DFT results

formula & space group & theory & result \\
\hline
CaBi$_{2}$O$_{6}$ & P$\bar{3}$1m & HSE06 & calculated band gap E$_{g}$ 2.66 eV \\
slab of Pd$_{3}$Rh on Pt(111) with an interlayer of rhodium (strained by +2%) & - & RPBE & d-band centroid -1.97 eV \\